Computed values

Calculations on tetragonal Ag4BaSb2 in P42/mnm, tetragonal with MACE-MPA-0 (machine-learned potential) yield a formation energy of -0.32 eV/atom.
Calculations on an Au atom occupying a Ni lattice site (Au_Ni) in monoclinic ClHNiO in Cm, monoclinic (1 in 9) with HSE06 (remark: doubtful) yield a calculated widest gap near the Fermi level of 2.027 eV.
With r2SCAN, we obtain for the tetragonal GeO4Zr(110) surface in I41/amd, tetragonal (11.9 Å film) an ionization energy of 8.09 eV.
With HSE06, we obtain for hexagonal MnSe in P63mc, hexagonal (remark: not the ground state) a net magnetic moment of 2.50 μB/atom.
Calculations on the monoclinic Au3GaSn(100) surface in P21/m, monoclinic (10.9 Å film) with r2SCAN+SOC (remark: doubtful: it includes the strain energy of another functional's geometry) yield a surface energy of 0.56 J/m2.
With r2SCAN, we obtain for orthorhombic CoFeNi6 in Cmcm, orthorhombic a formation energy of -0.06 eV/atom.
Calculations on Fe substituting for Mo (site 2 of 2) in MoN in P63/mmc (1 in 16) with r2SCAN yield a substitution energy of 0.85 eV.
With r2SCAN+SOC, we obtain for a neutral N-on-Al antisite (N_Al) in AlHf2N MAX phase (32-atom cell, from the pure elements) (remark: doubtful: it includes the strain energy of another functional's geometry) a formation energy of 1.23 eV.
Calculations on a neutral O interstitial defect (O_i) in tetragonal ordered GaP0.25As0.5Sb0.25 in P-42m, tetragonal (32-atom cell, from the pure elements) with optB88-vdW (remark: doubtful: it includes the strain energy of another functional's geometry) yield a formation energy of -1.80 eV.
With r2SCAN, we obtain for GaAl5As6 in P-4m2 an onset of strong absorption (10 per μm) of 3.043 eV, a reflectance at 589 nm of 28.87 %, a refractive index at 589 nm of 3.322, an extinction coefficient at 589 nm of 0.009, a refractive index at 193 nm of 1.332 and an extinction coefficient at 193 nm of 2.748.
With r2SCAN+SOC, we obtain for the tetragonal C3Hf2Zr(110) surface in I4/mmm, tetragonal (6.9 Å film) a work function of 3.78 eV.
With PBEsol, we obtain for a neutral vacant Se site (Vac_Se) (site 2 of 5) in monoclinic ordered HfS0.5Se1.25Te0.25 in Pm, monoclinic (48-atom cell, from the pure elements) (remark: doubtful: it includes the strain energy of another functional's geometry) a formation energy of 3.21 eV.
With r2SCAN+SOC, we obtain for a Nb atom occupying a Ti lattice site (Nb_Ti) (3-fold site) in C3GaTi4 MAX phase (3.12% Nb) a density of states within about 0.4 eV of the Fermi level of 0.248 states/eV per atom.
Calculations on In substituting for Ge in Cu2GeS3 in Imm2 (1 in 5) with LDA (remark: doubtful: it includes the strain energy of another functional's geometry) yield a substitution energy of -0.56 eV.
With SOGGA, we obtain for the orthorhombic In6Sc5Ti(001) surface in Immm, orthorhombic (13.3 Å film) a net magnetic moment of 0.19 μB/atom.
Calculations on the (110) surface of BeCu in Pm-3m (3.8 Å film) with r2SCAN yield a mean distance to the nearest neighbour of 2.244 Å, a distance between the film's outermost nuclei of 2.138 Å and a shortest distance between two atoms of 2.244 Å.